Simulation summary

## Ca3N2 (P-3m1), (11-20) surface, 7.7 Å film
r2SCAN meta-GGA results
theoretical bandgap: 0.96 eV
expt.: bulk Ca3N2 (α, anti-bixbyite, Ia-3): band gap = 1.55 eV

## PbTe3 (P4/mmm, no. 123)
GGA-PBEsol results
theoretical bandgap: 0.00 eV

## Mg2Sn5 (P4/mbm), (100) surface, 15.6 Å film
WC results
theoretical bandgap: 0.00 eV

## VRh4Pt4(110) slab (I4/mmm, no. 139), 5.8 Å thick film
GGA-PBEsol results
theoretical bandgap: 0.00 eV

## La4Ag3Cu (P4/mmm, no. 123)
HSE06 hybrid DFT results
theoretical bandgap: 0.00 eV

## Ta6RhSb (P-4m2, no. 115)
GGA-PBEsol results
theoretical bandgap: 0.00 eV

## SrRhGa(100) slab (P4/nmm, no. 129), 17.4 Å thick film
HISS results
theoretical bandgap: 0.00 eV

## Ba2Li2HfS5 (C2/m)
WC results
theoretical bandgap: 0.93 eV

## ScNb2Si2(100) slab (P4/mbm, no. 127), 13.7 Å thick film
r2SCAN+D3(BJ)-ATM results
theoretical bandgap: 0.00 eV

## Ta4Nb (I4/m), (001) surface, 8.2 Å film
HSE06 hybrid DFT results
theoretical bandgap: 0.00 eV

## CaIn2Ir4Sn4, (001) film, about 14 Å thick (on the ordered crystal's own axes), with Ge for the outermost Sn
HSE06 hybrid DFT results
theoretical bandgap: 0.00 eV

## Ti2Pt2Pd(100) slab (P4/mbm, no. 127), 7.3 Å thick film
HSE06 hybrid DFT results
theoretical bandgap: 0.00 eV

## Mo2GaC, (10-10)-cut slab, approximately 8 Å thick, with Al on the outermost Ga sites
HSE06 hybrid DFT results
theoretical bandgap: 0.00 eV

## K4PdAs2(0001) slab (R-3m, no. 166), 9.2 Å thick film
v2-sregTM results
theoretical bandgap: 0.00 eV

## ScNiC2 (P4/nmm, no. 129)
GGA-PBEsol results
theoretical bandgap: 0.00 eV

## anticotunnite dilithium sulfide(010) slab, 7.5 Å thick film
HISS results
theoretical bandgap: 4.33 eV

## Fe2CoPdNi2 (C2/m, no. 12)
PBEsol+DMFT results
theoretical bandgap: 0.00 eV

## YAg2Al2(110) slab (P4/nmm, no. 129), 6.4 Å thick film
GGA-PBEsol results
theoretical bandgap: 0.00 eV

## GaBNP (C2/m, no. 12), 2D form, 3L
HSE06+D3 results
remark: doubtful: the k-points may have missed a band edge, or a crossing of bands
theoretical bandgap: 2.19 eV

## In2AlSb3 (Cm, no. 8)
r2SCAN meta-GGA results
theoretical bandgap: 0.00 eV

## Ta5Co (C2/m, no. 12)
HSE12s results
theoretical bandgap: 0.00 eV

## CaPd2InGa(100) slab (P4/nmm, no. 129), 8.7 Å thick film
HSEsol results
theoretical bandgap: 0.00 eV

## La2Pd6Zn (P-3m1), (10-10) surface, 9.9 Å film
HSE06 hybrid DFT results
theoretical bandgap: 0.00 eV

## ordered YIn0.2Al0.8(110) slab (P4/mmm, no. 123), 7.6 Å thick film
r2SCAN meta-GGA results
theoretical bandgap: 0.00 eV